Q: What does r2SCAN give for hexagonal RhSiTi (P-62m, No. 189)?
A: The CIELAB lightness L* is 76, the a* is 5, the CIE 1976 b* coordinate is -1 and the CIELAB chroma C* is 5.

Task: estimate the r2SCAN result for hexagonal Ca2O8Ti3 (P63mc, No. 186).
Answer: electron effective mass 2.60 m0

Task: estimate the r2SCAN+rVV10 shifted to the HSE06 gap result for monoclinic C21H16O3 (P21, No. 4).
Answer: optical absorption edge at 1 μm⁻¹ (direct transitions only) 3.52 eV, calculated optical absorption onset relative to Eg 0.00 eV, optical absorption edge at 10 μm⁻¹ (direct transitions only) 3.60 eV, 589 nm absorption coefficient due to k-conserving transitions 0.00 per μm and photovoltaic efficiency limit of a 0.5 μm film from direct optical transitions 1.1 %

Task: estimate the r2SCAN+rVV10 result for cubic Ac4AlTe3 (Pm-3m, No. 221).
Answer: electron occupation of the 3p subshell per aluminum atom 2.3, normalized first moment of the occupied Al 3p projected density of states about EF -1.02 eV, electron occupation of the 6d subshell per actinium atom 2.2, electron occupation of the 5f subshell per actinium atom 0.3, normalized first moment of the occupied Ac 5f projected density of states about EF -3.10 eV and electron occupation of the 5s subshell per tellurium atom 1.5